proton sitting on O at the 180° domain wall parallel to (110) in the polar orthorhombic Pca2₁ phase of HfO2, with the tetragonal pattern reversed and the polar layers in register, charge +1, defect at (0.25, 0.75, 0.25) of the non-polar parent's cell, 3-fold O site, one defect per 73 Å² of wall by r2SCAN+rVV10 (remark: not checked against measurements; uncorrected for its images' field, which can attract the wall) → Eb to the domain wall (positive if attractive) 0.154 eV, defect energy offset between the two domains, magnitude 0.000 eV
fragmentation of adsorbed RuCl2(CO)2 into RuCl2(CO) and CO adspecies on Al-terminated RuAl(100) by optB88-vdW//rev-vdW-DF2 (remark: the same calculation in rev-vdW-DF2 missed its lab check) → transition-state energy relative to the adsorbed reactant 1.25 eV
reaction Ir(EtCp)* → Ir* + (EtCp)* on Ir(211) by optB88-vdW//rev-vdW-DF2 (remark: this method puts whole depositions too far uphill) → energy change of the surface reaction, each species adsorbed on its own 0.04 eV
thermal ALD of Mo3Si on Si-terminated Mo3Si(110) using MoO2Cl2 and then SiH3CH3, doses: 10 Pa for 2 s then 100 Pa for 10 s, with 5 s purges by a mean-field microkinetic model on RPBE//rev-vdW-DF2 (worse than guessing on published processes) (remark: this model missed its lab check; some by-products' volatility is assumed; saturation is unsure, as dense layers rebuild the surface; no growth of Mo3Si, with solid C favoured; that may be false, as this functional puts deposition too far uphill) → net GPC (Mo, 100 °C) 0.00 atoms/nm², net GPC (Si, 100 °C) 0.00 atoms/nm²
bixbyite In2O3 (Ia-3, #206), Si_In–O_i pair, charge 0, spin 1/2, on the In site with 6 O at a mean 2.19 Å, about C1 symmetry, nucleus: O with 1 Si at 1.68 Å and 3 In at 2.15 to 2.36 Å, 4.56 Å from the atom with the most spin by HSE06 (remark: this charge is never the stable one) → ¹⁷O isotropic hyperfine coupling constant -9.13 MHz, axial component of the ¹⁷O hyperfine tensor, (A∥ − A_iso)/2 -3.96 MHz, electric quadrupole interaction constant eQV_zz/h of O-17 -2.22 MHz, quadrupolar asymmetry parameter ηQ 0.44, net unpaired spin inside the atomic Voronoi polyhedron 0.021 electrons, atomic s spin population ρs (PAW sphere) 0.001 electrons
tetragonal WSi2 (I4/mmm, #139), Al impurity, chemical potentials bounded by the elemental phases or spontaneous vacancy formation, competing compounds not considered by RPBE on r2SCAN geometries (remark: not checked against measurements; may not be converged with the cell's size; this route is in doubt) → equilibrium interstitial diffusion activation energy Q in the W-rich limit, measured from its lowest-energy site 7.09 eV, equilibrium interstitial diffusion activation energy Q in the Si-rich limit, measured from its lowest-energy site 6.64 eV
ZrO2/SiO2 bilayer on (001) silicon, Zr atom (bonded to 6 O at 1.95 to 2.49 Å; 0.8 Å into the amorphous SiO2 from the SiO2/ZrO2 interface nearest the channel's lower face) in a stack by HSE06 ΔSCF (remark: atoms' shifts narrowly missed their lab check; one small model of the interface; a final state kept from drawing electrons into an empty level; includes this model's interface dipole) → Zr 3d XPS peak shift towards higher binding energy from the average position inside the amorphous ZrO2 0.53 eV
C at the fcc Cu Σ27(115)[1-10] symmetric tilt grain boundary, one impurity atom per 1.00 nm² by PBEsol (remark: the same calculation in r2SCAN missed its lab check) → E_seg,min (from a bulk Cu interstitial site, negative if bound) -0.59 eV